Simulation summary

amorphous InGaZnO4 of low density (4.75 g/cm³), Ga atom (neighbours O at 1.82, 1.83 and 1.90 Å; nearest metal In at 2.99 Å; 1.85 Å from the defect) at an O vacancy (charge +1; the missing O was bonded to 1 In and 1 Ga; nearest metals Ga at 1.9 Å, In at 1.9 Å, In at 3.2 Å, Zn at 3.5 Å and Zn at 3.9 Å)
functional: LAK on r²SCAN geometries
remark: not checked against measurements; a learned potential made the glass; the isotropic part lacks core polarization; this form is never the stable one in HSE06
isotropic component of the ⁶⁹Ga hyperfine coupling tensor: 983 MHz
⁶⁹Ga hyperfine tensor eigenvalue closest to zero: 927 MHz
⁶⁹Ga hyperfine coupling Ayy (intermediate-magnitude principal value): 929 MHz
principal ⁶⁹Ga HFCC (largest in magnitude): 1093 MHz

SiMe3(NEt2) adsorbed on α-cristobalite SiO2(101) with 2.4 OSiMe3 and 2.4 OH per nm², molecular adsorption, coverage 0.61 nm⁻²
functional: RPBE-D3//r²SCAN+rVV10
remark: not checked against measurements; one of several forms of this termination
E_slab+ads − E_slab − E_ads,free: -0.60 eV